First-principles data

Y/Ta-substituted SrTiO3 in the perovskite structure (1 Ti-site Y and 1 Ti-site Ta per 8 f.u.), space group P1, fully optimized lattice, most stable atomic arrangement found by r²SCAN+rVV10 (remark: not checked against measurements) -> avg. bond distance for Y 2.176 Å, minimum Y bond distance d_min 2.161 Å, effective coordination number of Y 6, maximum deviation of yttrium from its ideal crystallographic position 0.05 Å, maximum deviation of oxygen from its ideal crystallographic position 0.51 Å
YScO3 with the ilmenite structure, sp. gr. R-3, zero applied stress by r²SCAN+rVV10 (remark: not checked against measurements; the ilmenite-type cell's phonons weren't tested) -> avg. bond distance for Y 2.267 Å, effective coordination number of Y 5.8, avg. bond distance for Sc 2.126 Å, effective coordination number of Sc 5.9
anatase TiO2:Y,Li (1 Y replacing Ti, 1 interstitial Li, 8-formula-unit cell), space group P1, fully optimized lattice, most stable atomic arrangement found by r²SCAN+rVV10 (remark: not checked against measurements) -> avg. bond distance for Y 2.219 Å, effective coordination number of Y 5.8, avg. bond distance for Ti 1.941 Å, effective coordination number of Ti 5.7, avg. bond distance for Li 1.931 Å, effective coordination number of Li 5